With r2SCAN's bands fitted to HSE06's (with spin-orbit coupling), we obtain for zinc iridium selenide (ZnIr2Se4) (space group Fd-3m, No. 227) (temperature: 600, bands: hse06, carriers: electrons, doping: 19) a band gap used in the calculation (HSE06 with spin-orbit coupling) of 1.60 eV. With r2SCAN's bands fitted to HSE06's (with spin-orbit coupling), we obtain for Ag2ZnGeS4 (space group I-42m, No. 121) (temperature: 900, bands: hse06, carriers: holes, doping: 19) a band gap used in the calculation (HSE06 with spin-orbit coupling) of 1.71 eV. Calculations on rubidium copper tantalum telluride (RbCu2TaTe4) (space group Pma2, No. 28) (temperature: 300, bands: hse06, carriers: electrons, doping: 19) with r2SCAN's bands fitted to HSE06's (with spin-orbit coupling) yield a band gap used in the calculation (HSE06 with spin-orbit coupling) of 1.73 eV. With r2SCAN's bands fitted to HSE06's (with spin-orbit coupling), we obtain for CuSbTeSe (space group Pnma, No. 62) (temperature: 600, bands: hse06, carriers: electrons, doping: 19) a band gap used in the calculation (HSE06 with spin-orbit coupling) of 0.77 eV. With r2SCAN's bands fitted to HSE06's (with spin-orbit coupling), we obtain for MgGa2GeSb4 (space group I-42m) (temperature: 600, bands: hse06, carriers: electrons, doping: 19) a band gap used in the calculation (HSE06 with spin-orbit coupling) of 0.60 eV. With r2SCAN's bands fitted to HSE06's (with spin-orbit coupling), we obtain for silver tungsten oxide (Ag4WO5) (space group I-4, No. 82) (temperature: 600, bands: hse06, carriers: holes, doping: 19) a band gap used in the calculation (HSE06 with spin-orbit coupling) of 1.76 eV. With r2SCAN's bands fitted to HSE06's (with spin-orbit coupling), we obtain for sulvanite-type Cu3TaTe4 (temperature: 600, bands: hse06, carriers: electrons, doping: 19) a band gap used in the calculation (HSE06 with spin-orbit coupling) of 1.65 eV. With r2SCAN's bands fitted to HSE06's (with spin-orbit coupling), we obtain for Y2Sc2Te2Se3S2 (space group P-1) (temperature: 600, bands: hse06, carriers: holes, doping: 19) a band gap used in the calculation (HSE06 with spin-orbit coupling) of 0.57 eV. With r2SCAN's bands fitted to HSE06's (with spin-orbit coupling), we obtain for Ga2Te5 (space group I4/m) (temperature: 600, bands: hse06, carriers: electrons, doping: 19) a band gap used in the calculation (HSE06 with spin-orbit coupling) of 1.44 eV. With r2SCAN's bands fitted to HSE06's (with spin-orbit coupling), we obtain for Ag2AlBSe4 (space group I-4, No. 82) a band gap used in the calculation (HSE06 with spin-orbit coupling) of 2.35 eV. Calculations on lead bismuth telluride (Pb7Bi4Te13) (space group P-1, No. 2) (temperature: 600, bands: hse06, carriers: electrons, doping: 19) with r2SCAN's bands fitted to HSE06's (with spin-orbit coupling) yield a band gap used in the calculation (HSE06 with spin-orbit coupling) of 0.32 eV. With r2SCAN's bands fitted to HSE06's (with spin-orbit coupling), we obtain for half-Heusler TiNiSn a band gap used in the calculation (HSE06 with spin-orbit coupling) of 0.61 eV. With r2SCAN's bands fitted to HSE06's (with spin-orbit coupling), we obtain for copper gallium tin telluride (CuGaSnTe4) (space group I-4, No. 82) (temperature: 600, bands: hse06, carriers: electrons, doping: 19) a band gap used in the calculation (HSE06 with spin-orbit coupling) of 0.74 eV. With r2SCAN's bands fitted to HSE06's (with spin-orbit coupling), we obtain for aluminum telluride (AlTe) (space group P6_3/mmc, No. 194) (temperature: 300, bands: hse06, carriers: electrons, doping: 19) a band gap used in the calculation (HSE06 with spin-orbit coupling) of 1.39 eV. Calculations on AgInTe2 (space group I-42d) (temperature: 600, bands: hse06, carriers: electrons, doping: 19) with r2SCAN's bands fitted to HSE06's (with spin-orbit coupling) yield a band gap used in the calculation (HSE06 with spin-orbit coupling) of 0.79 eV. With r2SCAN's bands fitted to HSE06's (with spin-orbit coupling), we obtain for silver mercury aluminum telluride (AgHg2AlTe4) (space group I-4, No. 82) (temperature: 300, bands: hse06, carriers: electrons, doping: 19) a band gap used in the calculation (HSE06 with spin-orbit coupling) of 0.63 eV. With r2SCAN's bands fitted to HSE06's (with spin-orbit coupling), we obtain for ordered Sn0.5Ge0.5Te (space group R3m, No. 160) a band gap used in the calculation (HSE06 with spin-orbit coupling) of 0.21 eV. With r2SCAN's bands fitted to HSE06's (with spin-orbit coupling), we obtain for Pb2SeS (space group R-3m) (temperature: 600, bands: hse06, carriers: holes, doping: 19) a band gap used in the calculation (HSE06 with spin-orbit coupling) of 0.24 eV. With r2SCAN's bands fitted to HSE06's (with spin-orbit coupling), we obtain for yttrium silver copper oxide (YAgCu4O8) (space group I-4, No. 82) (temperature: 900, bands: hse06, carriers: electrons, doping: 19) a band gap used in the calculation (HSE06 with spin-orbit coupling) of 1.22 eV. Calculations on ordered GeTe0.6Se0.2S0.2 (space group R3m, No. 160) (temperature: 300, bands: hse06, carriers: electrons, doping: 19) with r2SCAN's bands fitted to HSE06's (with spin-orbit coupling) yield a band gap used in the calculation (HSE06 with spin-orbit coupling) of 0.51 eV. Calculations on Lu2GeI2 (space group R-3m, No. 166) (temperature: 900, bands: hse06, carriers: electrons, doping: 19) with r2SCAN's bands fitted to HSE06's (with spin-orbit coupling) yield a band gap used in the calculation (HSE06 with spin-orbit coupling) of 0.47 eV. Calculations on strontium aluminum antimonide (Sr5Al2Sb6) (space group Pbam, No. 55) (temperature: 300, bands: hse06, carriers: electrons, doping: 19) with r2SCAN's bands fitted to HSE06's (with spin-orbit coupling) yield a band gap used in the calculation (HSE06 with spin-orbit coupling) of 0.52 eV. With r2SCAN's bands fitted to HSE06's (with spin-orbit coupling), we obtain for yttrium molybdenum oxide (Y2Mo4O15) (space group P2_1/c, No. 14) a band gap used in the calculation (HSE06 with spin-orbit coupling) of 4.80 eV. With r2SCAN's bands fitted to HSE06's (with spin-orbit coupling), we obtain for indium sulfide (InS) (space group Pnnm, No. 58) (temperature: 600, bands: hse06, carriers: holes, doping: 19) a band gap used in the calculation (HSE06 with spin-orbit coupling) of 2.20 eV. With r2SCAN's bands fitted to HSE06's (with spin-orbit coupling), we obtain for sulvanite Cu3NbTe4 (temperature: 600, bands: hse06, carriers: electrons, doping: 19) a band gap used in the calculation (HSE06 with spin-orbit coupling) of 1.46 eV. Calculations on NaCu3TiSe4 (space group P-43m) (temperature: 300, bands: hse06, carriers: electrons, doping: 19) with r2SCAN's bands fitted to HSE06's (with spin-orbit coupling) yield a band gap used in the calculation (HSE06 with spin-orbit coupling) of 2.37 eV. Calculations on marcasite-type RuTe2 (temperature: 900, bands: hse06, carriers: electrons, doping: 19) with r2SCAN's bands fitted to HSE06's (with spin-orbit coupling) yield a band gap used in the calculation (HSE06 with spin-orbit coupling) of 0.97 eV. With r2SCAN's bands fitted to HSE06's (with spin-orbit coupling), we obtain for lanthanum gold bismuth arsenide (La3Au3Bi3As) (space group R3c, No. 161) (temperature: 900, bands: hse06, carriers: holes, doping: 19) a band gap used in the calculation (HSE06 with spin-orbit coupling) of 0.56 eV. Calculations on silver gold oxide (AgAu3O6) (space group P1, No. 1) (temperature: 900, bands: hse06, carriers: electrons, doping: 19) with r2SCAN's bands fitted to HSE06's (with spin-orbit coupling) yield a band gap used in the calculation (HSE06 with spin-orbit coupling) of 1.74 eV. Calculations on CsBaBiUO7 (space group Imma, No. 74) (temperature: 900, bands: hse06, carriers: electrons, doping: 19) with r2SCAN's bands fitted to HSE06's (with spin-orbit coupling) yield a band gap used in the calculation (HSE06 with spin-orbit coupling) of 2.44 eV. With r2SCAN's bands fitted to HSE06's (with spin-orbit coupling), we obtain for barium aluminum nitride (Ba3AlN3) (space group P2_1/c, No. 14) (temperature: 900, bands: hse06, carriers: holes, doping: 19) a band gap used in the calculation (HSE06 with spin-orbit coupling) of 2.14 eV. Calculations on sulvanite-type Cu3TaSe4 (space group P-43m) (temperature: 900, bands: hse06, carriers: electrons, doping: 19) with r2SCAN's bands fitted to HSE06's (with spin-orbit coupling) yield a band gap used in the calculation (HSE06 with spin-orbit coupling) of 2.49 eV.